Calculated properties

Formula	Case	Method	Remark	Result
supported Ni_4 cluster on bare NiAl(110)	lowest flat-lying form	r²SCAN+rVV10	-	closest Ni···Ni contact within the cluster 2.33 Å; shortest adsorbate–Al(surface) distance 2.30 Å; net Bader charge of the cluster -2.04 e; net Hirshfeld spin moment of the cluster 2.8 μB; adhesion energy of the cluster to the support, without cluster relaxation energy (positive = attractive) 8.91 eV
clean Ge(001)-2×1 with −3.0% in-plane biaxial strain	reaction GeH4(g) → GeH3* + H* (dissociative adsorption) at the two atoms of one dimer (bare Ge and bare Ge), 2.41 nm² cell	transition-state theory on r²SCAN+rVV10	this method missed its lab check on barriers	log10(rate/s⁻¹) per free site from the gas at 1 Torr, 300 °C 0.3; log10(rate/s⁻¹) per free site from the gas at 1 Torr, 400 °C 0.7; log10(rate/s⁻¹) per free site from the gas at 1 Torr, 500 °C 1.1; base-10 logarithm of the rate constant (s⁻¹) at 300 °C, with the adsorbed state as the initial state 6.7; base-10 logarithm of the rate constant (s⁻¹) at 400 °C, with the adsorbed state as the initial state 7.6; base-10 logarithm of the rate constant (s⁻¹) at 500 °C, with the adsorbed state as the initial state 8.2
bare Mo(110)	surface Mo atom (bonded to 10 Mo, and to Cl of the adsorbate; level with the adsorbate-free surface's top heavy atom; one of 4 alike) beside reacted AlCl3 (split into AlCl (on Mo) and 2 × Cl (on Mo)), coverage 0.89 per nm²	r²SCAN+rVV10	other products may be lower	minimum Mo–Mo bond length 2.60 Å; largest bond length d(Mo–Mo) 3.16 Å; interatomic distance of the Mo-Cl bond (substrate to adsorbate) 2.51 Å
single interstitial Na atom in a-Cu₅₀Ta₅₀	relaxed from the largest voids, mean over sites	DFT-r2SCAN	a learned potential made the glass	atoms-in-molecules (AIM) charge on Na in its relaxed site 0.73 e; atoms-in-molecules (AIM) volume of Na at its stable site 7.0 Å^3; magnetic moment of Na at its equilibrium site 0.0 μB; d_NN of Na at its relaxed site 2.48 Å
the reaction Ir(CH2CHCH)(CO)3* → Ir(CO)3* + CH2CHCH* on Ir(111)	-	RPBE//rev-vdW-DF2	-	activation barrier relative to the adsorbed reactant 0.00 eV
amorphous In-Ga-Zn oxide (In:Ga:Zn = 4:1:1)	O atom (bonded to 3 In; 2.41 Å from the defect) at interstitial H (charge +1; as a hydroxyl; nearest metals In at 2.3 Å, In at 2.6 Å, Zn at 2.6 Å, In at 2.6 Å and In at 2.8 Å)	DFT-r2SCAN	not checked against measurements; a learned potential made the glass; without the cell's charged background, about 0.2 eV higher per unit of positive charge; with the core hole its sign may differ	initial-state O 1s core-level binding energy shift relative to the O average in the defect-free film -0.48 eV; defect-induced initial-state shift in the O 1s binding energy of the same atom 0.13 eV
ThCr2Si2-type Co₂SrSi₂	r2SCAN structure	r²SCAN with spin–orbit coupling	-	ρλ along the a axis at constant λ 21.2 ×10⁻¹⁶ Ω m²; resistivity–mean free path product for transport along c, constant-λ approximation 17.4 ×10⁻¹⁶ Ω m²; resistivity-mean free path product ρλ in the constant-λ approximation (from the orientationally averaged conductivity) 19.8 ×10⁻¹⁶ Ω m²
Ru(0001) bearing 1.0 terrace F per nm²	etch step *RuOF2 + *F → RuOF3(g) (the Ru is an adatom, and takes F from the terrace), 1.01 nm² cell	r²SCAN+rVV10	not checked against measurements; the open-shell product is less sure	reaction energy to the separated products 5.23 eV; desorption energy of the volatile product 4.69 eV; desorption energy of the gas-phase product from its most stable adsorbed configuration found 5.07 eV